compound	space group	system	theory	remark	result	experimental value
CrB-type yttrium monosilicide	-	-	DFT (PBEsol)	-	room-temperature resistivity 22.8 micro-ohm cm	resistivity = 51 μΩ cm (293 K)
rhombohedral Cr₃InSe₆	R3̄	-	DFT (r2SCAN)	-	computed bandgap energy 0.31 eV	-
rhombohedral PtNiTe₂	R3m	-	r2SCAN+rVV10	-	ρ 9.90 g/cc; signed distance to the hull of all other phases (positive above) 79 meV/atom; cohesion energy 4.25 eV/atom; total density of states (TDOS) at EF 0.48 per eV per atom	-
orthorhombic Ti₂BC	Cmcm	-	DFT (PBEsol)	-	constant-volume pressure rise per kelvin at 300 K from DFT-PBEsol 3.77 MPa/K	-
orthorhombic SrICl	Pnma	-	DFT (r2SCAN)	-	ρ 4.41 g/cc; signed distance to the hull of all other phases (positive above) -12 meV/atom; cohesion energy 3.87 eV/atom	SrICl (phase not stated): density = 4.1 g/cm³ (Eu2+-doped)
monoclinic BeZn₇Si₄O₁₆	P2	-	DFT (r2SCAN)	-	magnetic moment 0.00 μB/atom	-
SrMg2N2	P63/mmc	-	DD-r2SCANH with spin-orbit coupling	-	computed bandgap energy 3.18 eV	-
hexagonal BiPbTl	P6̄m2	-	DFT (r2SCAN)	-	magnetic moment 0.00 μB/atom	-
tetragonal Al₂ZnZr	P4/mmm	-	DFT (r2SCAN)	-	magnetic moment 0.00 μB/atom	-
BaCuSbSe3	Cmcm	-	hybrid DFT (HSE06)	-	computed smallest valence-to-conduction band separation at the same k-point 1.32 eV	-
tetragonal TlLiSb₂	P4/mmm	-	DFT (r2SCAN)	-	fraction of incident solar radiation absorbed by a flat surface 30 %; negative of the ratio of the real to the imaginary part of the permittivity at 350 nm 0.84; power reflection coefficient at 350 nm 70 %; visible light transmittance of a film 10 nm thick 26 %; absolute reflectance anisotropy between polarizations at 350 nm 18 points	-
tetragonal HgK₂F₄	I4/mmm	-	r2SCAN+rVV10	without LO-TO splitting	ω_max(Γ) 417 cm-1	-
LaPdIn2	Cmcm	-	DFT (r2SCAN)	-	magnetic moment 0.00 μB/atom	-
monoclinic FeP₄ (iron tetraphosphide)	P2₁/c	-	hybrid DFT (HSE06)	-	computed smallest valence-to-conduction band separation at the same k-point 1.83 eV	FeP4 (monoclinic, P21/c): band gap = 0.32 eV (300 K, thermal gap, twice the resistivity activation energy, resistivity vs temperature)
hexagonal Li₃BO₃ (trilithium borate)	P6₃/m	start: r²SCAN	GW (G0W0 from r2SCAN)	-	computed bandgap energy 7.59 eV	-
Rb2Sn(OH)6	R-3	-	r2SCAN+rVV10	-	computed bandgap energy 4.50 eV	-
trigonal UPtZnO₆	P312	-	hybrid DFT (HSE06)	-	computed smallest valence-to-conduction band separation at the same k-point 2.84 eV; ρ 9.46 g/cc; signed distance to the hull of all other phases (positive above) 87 meV/atom	-
rhombohedral CrTlS₂	R3m	-	r2SCAN+rVV10	-	maximum magnetic moment on an individual atom 2.80 Bohr magnetons; μ0M 0.43 T; ferromagnetic stabilization energy relative to the lowest competing magnetic order 1 meV per magnetic atom	CrTlS2 (phase not stated): saturation moment per atom = 0.497 μB (powder, 3 K)
cubic LiTcO₄ (lithium pertechnetate)	Fd3̄m	-	DFT (r2SCAN)	-	static dielectric constant ε0 6.2	-
Zr2NbCN2	P3m1	wavelength: 800, thickness: 10	PBEsol, for the best-conducting or the mean polarisation	-	ħω_p of the lowest plasmon (most conductive polarisation or polarisation average) 2.66 eV	-
trigonal Mn₂MgAs₂	P3̄m1	-	r2SCAN+rVV10, averaged at 300 K	-	mean hole effective mass mh* 0.67 m₀	-
Na2LuInO4	C2/m	start: r²SCAN	G0W0 from r2SCAN	-	minimum direct G0W0 band gap (r2SCAN starting point) 4.96 eV; r2SCAN-based G0W0 direct–fundamental gap difference 0.14 eV	-
monoclinic Zr₂LiN₃	C2/m	gap: HSE06, wavelength: 589, thickness: 500	PBE with spin-orbit coupling, by independent particles and with the shift to HSE06's gap, where absorption reaches 1 per μm	by direct transitions alone, 0.76 eV above the indirect gap	optical absorption edge (taken at α = 1 μm⁻¹, SOC included) 2.23 eV	-
orthorhombic InYb₂N	Cmcm	-	DFT (r2SCAN)	-	E_f -1.10 eV/atom	-